Computed values

[r²SCAN+rVV10] tetragonal Br10K3ORe2 [I422, no. 97]: shear modulus = 10.5 GPa, Young's modulus = 26.9 GPa, Poisson ratio = 0.28, density = 4.63 g/cm³, hydrostatic bulk modulus = 19.9 GPa, universal anisotropy index = 0.04
[r²SCAN+rVV10] rhombohedral Ba2PdSn [R3m, no. 160]: plasma frequency = 2.49 eV, rms Fermi velocity = 4.31 ×10⁵ m/s, resistivity times mean free path = 37.3 ×10⁻¹⁶ Ω m², lowest plasma frequency = 1.57 eV, highest plasma frequency = 2.84 eV, resistivity times mean free path along best axis = 30.0 ×10⁻¹⁶ Ω m²
[r²SCAN+rVV10] tetragonal CsGeTe5Tl [I4/mcm, no. 140]: field gradient Vzz (Ge) = -1.35 ×10²¹ V/m², field gradient's asymmetry (Ge) = 0.00, quadrupole coupling size (Ge) = 6.38 MHz, highest NQR line (Ge) = 1.06 MHz
[r²SCAN] rhombohedral MgS8Sc3Y3 [R-3m, no. 166]: plasma frequency = 4.13 eV, rms Fermi velocity = 7.06 ×10⁵ m/s, resistivity times mean free path = 21.7 ×10⁻¹⁶ Ω m², lowest plasma frequency = 4.03 eV, highest plasma frequency = 4.17 eV, resistivity times mean free path along best axis = 21.3 ×10⁻¹⁶ Ω m²
[r²SCAN] monoclinic NiScZn4 [C2/m, no. 12]: mean Bader charge (Sc) = 1.56 e, mean Bader charge (Ni) = -0.89 e, mean Bader charge (Zn) = -0.17 e
[r²SCAN] tetragonal MgRh3Ta2 [P4/mmm, no. 123]: mean Bader basin volume (Mg) = 5.3 Å³, mean Bader basin volume (Ta) = 13.5 Å³, mean Bader basin volume (Rh) = 20.2 Å³
[r²SCAN] orthorhombic AuCaSn2 [Cmcm, no. 63]: volume = 25 Å³ per atom
[r²SCAN] orthorhombic B4Fe3 [Immm, no. 71]: calculated band gap = 0.0 eV
[r²SCAN] orthorhombic Al3Ba4Zn [Pmm2, no. 25]: energy of formation = -0.2 eV per atom
[r²SCAN] L21 Au2InLa: volume = 23 Å³ per atom
[r²SCAN] ScNiB2 [Pnma]: electrons per atom (filled shells, Sc 3d) = 1.8, band centre from the Fermi level (filled shells, Sc 3d) = -2.60 eV, electrons per atom (filled shells, Ni 3d) = 8.7, band centre from the Fermi level (filled shells, Ni 3d) = -2.69 eV, electrons per atom (filled shells, B 2p) = 2.7, band centre from the Fermi level (filled shells, B 2p) = -4.01 eV
[r²SCAN] tetragonal CaLaSn6 [P4/mmm, no. 123]: bulk modulus = 54 GPa
[r²SCAN+U shifted to the HSE06 gap] yavapaiite (ferric potassium sulfate): refractive index at 589 nm (at 8° from c) = 1.71, refractive index at 589 nm (at 6° from b) = 1.72, refractive index at 589 nm (nearly perpendicular to the bc plane) = 1.73
[r²SCAN] Sc12In3Al [P4/mmm]: states at the Fermi level per eV per atom of its element (Sc 3d) = 0.70, states at the Fermi level per eV per atom of its element (In 5s) = 0.003, states at the Fermi level per eV per atom of its element (In 5p) = 0.16, states at the Fermi level per eV per atom of its element (Al 3p) = 0.17
[r²SCAN] monoclinic Ag4Ga2Mg2Zn [C2/m, no. 12]: mean Bader basin volume (Mg) = 6.2 Å³, mean Bader basin volume (Ag) = 22.1 Å³, mean Bader basin volume (Zn) = 14.2 Å³, mean Bader basin volume (Ga) = 19.9 Å³
[r²SCAN+rVV10 shifted to the HSE06 gap] monoclinic Br4NaRb2Tl [P2/m, no. 10]: onset of direct absorption at 1 per μm = 4.56 eV, calculated onset above band gap = 0.22 eV, onset of direct absorption at 10 per μm = 5.07 eV, direct absorption at 589 nm = 0.00 per μm, efficiency of an ideal solar cell 0.5 μm thick by direct absorption = 0.0 %
[r²SCAN+rVV10] orthorhombic AgCl4Cs2Cu [Fddd, no. 70]: electrons per atom (filled shells, Cl 3p) = 5.7, band centre from the valence band top (filled shells, Cl 3p) = -3.55 eV
[r²SCAN] AgAu12Al6 [R-3]: mean Bader charge (Ag) = 0.28 e, mean Bader charge (Au) = -0.96 e, mean Bader charge (Al) = 1.87 e
[r²SCAN] tetragonal AgAl2LaPt [P4/nmm, no. 129] (remark: metallic, and in good metals electrons carry most of the heat): electronic thermal conductivity by Wiedemann Franz at 300 K = 21 W/(m K), bulk over shear modulus = 3.32, longitudinal sound speed = 4.20 km/s, transverse sound speed = 1.95 km/s, mean sound speed = 2.19 km/s, Debye temperature = 239 K, minimum lattice thermal conductivity = 0.60 W/(m K)
[r²SCAN] tetragonal Ge2Ru2Tb [I4/mmm, no. 139]: resistivity times mean free path along worst axis = 19.4 ×10⁻¹⁶ Ω m²
[r²SCAN] orthorhombic BCCo2Sc [Cmcm, no. 63]: colour CIELAB (L*) = 78, colour CIELAB (a*) = -1, colour CIELAB (b*) = 4, colour CIELAB (C*) = 4
[r²SCAN+U+rVV10] monoclinic Cl6CuSr2 [P21/c, no. 14]: energy above hull = 5 meV/atom, density = 3.42 g/cm³
[r²SCAN] orthorhombic GdGePd2 [Pnma, no. 62]: mean Bader basin volume (Gd) = 17.2 Å³, mean Bader basin volume (Pd) = 20.1 Å³, mean Bader basin volume (Ge) = 16.6 Å³
[r²SCAN] KAg(SO4)2 [P-1]: energy above hull = 23 meV/atom, cohesive energy = 4.01 eV/atom, density = 3.31 g/cm³
[r²SCAN] FeRuIr2 [Pmmm]: net moment = 0.0 μB per atom
[r²SCAN] Rb2LiAlH6 [P-3m1]: electrons per atom (filled shells, Rb 4p) = 6.0, band centre from the valence band top (filled shells, Rb 4p) = -10.46 eV, electrons per atom (filled shells, Al 3p) = 2.3, band centre from the valence band top (filled shells, Al 3p) = -2.72 eV, electrons per atom (filled shells, H 1s) = 1.4, band centre from the valence band top (filled shells, H 1s) = -1.99 eV
[r²SCAN] Y2Rh3Sn5 [Cmc21]: interband ε2 (3 eV) = 14, interband ε2 (5 eV) = 11
[r²SCAN shifted to the HSE06 gap] tetragonal Ge2O8PaSm [I-4m2, no. 119]: refractive index at 589 nm (across c) = 1.94, refractive index at 589 nm (along c) = 2.03
[r²SCAN] EuPdIn [Pnma]: shear modulus = 23.5 GPa, Young's modulus = 63.1 GPa, Poisson ratio = 0.34, density = 8.73 g/cm³, hydrostatic bulk modulus = 66.3 GPa, universal anisotropy index = 0.74
[r²SCAN] triclinic I4K2O20U3 [P-1, no. 2]: hole mass (at 10° from a) = 14 m_e, hole mass (at 21° from the normal to the ac plane) = 26 m_e
[r²SCAN] orthorhombic CuScSn2 [Cmcm, no. 63]: permittivity at 633 nm (ε1) = -3.1, permittivity at 633 nm (ε2) = 24
[HSE06] orthorhombic C4H4Mo2N2O6 [Pbca, no. 61]: calculated least direct gap = 2.13 eV, calculated band gap with spin-orbit coupling = 2.13 eV